Calculated properties

r2SCAN predicts that the a-ZrO<sub>2</sub>–crystalline RuTi interface, with 2 interfacial O atoms per nm² (remark: a learned potential made the glass; this method failed its lab check) has an effective work function of 3.731 eV. r2SCAN+rVV10 with HSE06 band edges gives MoSe<sub>2</sub> monolayer in contact with W(110) (remark: this method failed a lab check: a barrier's change between two contacts, against spectra) an electron barrier of 0.802 eV and a hole barrier of 1.003 eV. r2SCAN predicts that the a-HfO<sub>2</sub>–largely disordered AlSc interface, with 2 interfacial O atoms per nm² (remark: a learned potential made the glass; this method failed its lab check) has an effective work function of 3.535 eV. r2SCAN predicts that C_Si at the TiSi(111)/Si(001) interface (areal density 1.12 × 10¹⁴ cm⁻²) (remark: another sort of site lies lower; an idealized interface; this method failed its lab check) has a segregation energy (from the interior of Si) of -1.08 eV, a segregation energy (from the interior of TiSi) of -1.58 eV, a partition energy (inside TiSi less inside Si) of 0.50 eV and a shift of the electron barrier (doped less clean) of 0.01 eV. r2SCAN+rVV10 with HSE06 band edges gives I4/mmm K2HgO2(001) on Cmce P(010) a valence offset (film less substrate) of -0.49 eV and a conduction offset (film less substrate) of 2.40 eV. r2SCAN+rVV10 with HSE06 band edges gives a Pm-3m AuZn(100) contact to P6<sub>3</sub>mc CdS(11-20) (remark: this method failed a lab check: a barrier's change between two metals on one substrate) an electron barrier of 0.58 eV and a hole barrier of 1.61 eV. r2SCAN+rVV10 predicts that Fm-3m ZrO<sub>2</sub>(110) with a F-43m InAs(110) overlayer has a work of separation of 0.86 J/m², a shortest distance across of 2.06 Å and an interface dipole of 1.50 eV. r2SCAN+rVV10 with HSE06 band edges gives the R-3m LaCuO<sub>2</sub>(01-12)/F-43m LiAlSi(100) heterojunction a valence offset (film less substrate) of -2.60 eV and a conduction offset (film less substrate) of 0.76 eV. r2SCAN gives N in place of Si at the interface of C54-TiSi2(311) on Si(111) (1.3×10¹⁴ per cm²) (remark: another sort of site lies lower; the contact is strongly strained; an idealized interface; this method failed its lab check) an energy relative to the main interface site (as an interstitial, in the interface) of -0.14 eV, an energy relative to the main interface site (in place of Si, in the first atomic layer of C54-TiSi2) of 0.00 eV, an energy relative to the main interface site (in place of Si, in the interior of C54-TiSi2) of 2.21 eV and an energy relative to the main interface site (as an interstitial, in the interior of C54-TiSi2) of 0.81 eV. r2SCAN gives TiRh3 on AlN(000-1) an interface energy of 1.77 J/m². a dielectric-dependent hybrid with spin–orbit coupling predicts that the KNbO<sub>3</sub>/CaTi<sub>0.75</sub>Hf<sub>0.25</sub>O<sub>3</sub> heterojunction on a (001) SrTiO<sub>3</sub> substrate (remark: this method failed a lab check: barrier for electrons) has an electron barrier from the first layer into the second of 1.044 eV. r2SCAN+rVV10 with HSE06 band edges predicts that the R3m MoS<sub>2</sub>(0001)/R-3m GeSb<sub>2</sub>Te<sub>4</sub>(0001) heterojunction has a valence offset (film less substrate) of -0.96 eV.